With transition-state theory on HSE06-D3(BJ)//r2SCAN+rVV10, we obtain for the reaction [C5H9O2]* + Ru(EtCp)2 → EtCp* + [C5H9O2]Ru(EtCp) (Ru(EtCp)2 = bis(ethylcyclopentadienyl)ruthenium) at a full inhibitor layer of pivalic acid (bound by tBuCOOH + OH* → C5H9O2* + H2O; 2.8 per nm²) on a-SiO2 with a surface OH coverage of 4.1 per nm² (1.45 nm² periodic slab, gas held at 10 Pa) (remark: not checked against measurements; from a constrained structure, not a true saddle; one patch of a glass that a learned potential made; the final products' energy is unknown; the slab has a lower form; with estimated vibrations) a log10 of the net rate per site in s⁻¹ at 150 °C, ignoring competing reactions of -56.4, a log10 of the net rate per site in s⁻¹ at 250 °C, ignoring competing reactions of -46.3 and a log10 of the net rate per site in s⁻¹ at 350 °C, ignoring competing reactions of -39.3.